1. NbAu8(310) surface [I4/mmm, No. 139]: r²SCAN (remark: perhaps lowered by a distortion) surface formation energy 0.92 J/m²
2. BaSO4 [I41/amd], (001) surface: r²SCAN surface formation energy 0.41 J/m²
3. Ta3Nb2B6(131) surface [Cmmm, No. 65]: r²SCAN surface formation energy 2.94 J/m²
4. Mn3Se2S4 [P21/c], (101) surface: r²SCAN surface formation energy 0.49 J/m²
5. CaCu3Ni4O12(301) surface [Im-3, No. 204]: r²SCAN surface formation energy 1.50 J/m²
6. Rb3AsS4 (rubidium tetrathioarsenate) [I-43m, No. 217], (310) surface: r²SCAN (remark: perhaps lowered by a distortion) surface formation energy 0.33 J/m²
7. Hf3Te4 [P63/m], (21-30) surface: r²SCAN surface formation energy 0.69 J/m²
8. Zr3S [Cmcm], (130) surface: r²SCAN surface formation energy 1.60 J/m²